First-principles data

* NiMnNp2S5 in Cmc21: r²SCAN electrons per atom (filled shells, Ni 3d) 8.6, band centre from the Fermi level (filled shells, Ni 3d) -2.49 eV, electrons per atom (filled shells, Mn 3d) 5.3, band centre from the Fermi level (filled shells, Mn 3d) -3.38 eV, electrons per atom (filled shells, Np 6d) 2.1, electrons per atom (filled shells, Np 5f) 4.1
* U2Se3S in C2/m: r2SCAN+rVV10 electrons per atom (filled shells, U 6d) 2.3, electrons per atom (filled shells, U 5f) 2.9, band centre from the valence band top (filled shells, U 5f) -1.01 eV, electrons per atom (filled shells, Se 4p) 4.3, band centre from the valence band top (filled shells, Se 4p) -2.62 eV, electrons per atom (filled shells, S 3p) 4.3
* C26H32N8O6S2 in P-1: r2SCAN+rVV10 electrons per atom (filled shells, C 2p) 2.7, band centre from the valence band top (filled shells, C 2p) -5.47 eV, electrons per atom (filled shells, H 1s) 0.6, band centre from the valence band top (filled shells, H 1s) -6.24 eV, electrons per atom (filled shells, O 2p) 4.7, band centre from the valence band top (filled shells, O 2p) -4.22 eV
* Pd3Ag in Imm2: r²SCAN electrons per atom (filled shells, Pd 4d) 9.3, band centre from the Fermi level (filled shells, Pd 4d) -2.24 eV, electrons per atom (filled shells, Ag 4d) 9.8, band centre from the Fermi level (filled shells, Ag 4d) -4.15 eV
* RaLaBr5 in C2/c: r2SCAN+rVV10 electrons per atom (filled shells, La 5d) 1.6, electrons per atom (filled shells, La 4f) 0.2, band centre from the valence band top (filled shells, La 4f) -1.33 eV, electrons per atom (filled shells, Br 4p) 5.5, band centre from the valence band top (filled shells, Br 4p) -1.66 eV
* BaCaPt2Sn2 in P-3m1: r²SCAN electrons per atom (filled shells, Sn 5p) 3.2, band centre from the Fermi level (filled shells, Sn 5p) -2.52 eV
* Y2SnSe in I41/amd: r2SCAN+rVV10 electrons per atom (filled shells, Y 4d) 2.0, band centre from the Fermi level (filled shells, Y 4d) -2.57 eV, electrons per atom (filled shells, Sn 5s) 1.4, band centre from the Fermi level (filled shells, Sn 5s) -7.18 eV, electrons per atom (filled shells, Sn 5p) 3.2, band centre from the Fermi level (filled shells, Sn 5p) -1.49 eV
* BaLaPd2Sb2 in P-3m1: r2SCAN+rVV10 electrons per atom (filled shells, Pd 4d) 9.4, band centre from the Fermi level (filled shells, Pd 4d) -2.69 eV, electrons per atom (filled shells, Sb 5s) 1.6, band centre from the Fermi level (filled shells, Sb 5s) -9.20 eV, electrons per atom (filled shells, Sb 5p) 4.0, band centre from the Fermi level (filled shells, Sb 5p) -2.24 eV
* MnTeS2 in P2/m: r2SCAN+rVV10 electrons per atom (filled shells, S 3p) 4.6, band centre from the Fermi level (filled shells, S 3p) -3.63 eV
* LaFe2SiP in I4mm: r²SCAN electrons per atom (filled shells, La 5d) 2.3, band centre from the Fermi level (filled shells, La 5d) -3.05 eV, electrons per atom (filled shells, La 4f) 0.2, band centre from the Fermi level (filled shells, La 4f) -2.11 eV, electrons per atom (filled shells, Fe 3d) 6.8, band centre from the Fermi level (filled shells, Fe 3d) -2.52 eV
* MgAl6O10 in Cm: r²SCAN electrons per atom (filled shells, Al 3p) 0.7, band centre from the valence band top (filled shells, Al 3p) -5.58 eV, electrons per atom (filled shells, O 2p) 5.2, band centre from the valence band top (filled shells, O 2p) -4.49 eV
* Y2ScNiCu2Al3 in Amm2: r²SCAN electrons per atom (filled shells, Cu 3d) 9.7, band centre from the Fermi level (filled shells, Cu 3d) -3.45 eV, electrons per atom (filled shells, Al 3p) 2.5, band centre from the Fermi level (filled shells, Al 3p) -2.57 eV